Simulation summary

At the a transistor's simulation (drift-diffusion, with an input set by hand) level, trigonal Ga2AsTe [P-3m1] (carriers: electrons, level: amset-hse06, length: 16, thickness: 5, oxide: 1, gates: 2, supply: 0.7, off: -8, permittivity: 10.5) (remark: with a chosen input; with a gap too narrow to bar tunnelling) shows a NMOS drive current of 1148 μA/μm, an n-FET subthreshold swing of 68 mV per decade and a DIBL of the nFET of 41 mV/V.

According to DEVSIM, from AMSET on HSE06's bands, orthorhombic strontium metavanadate [Pnma] has a NMOS drive current of 31 μA/μm.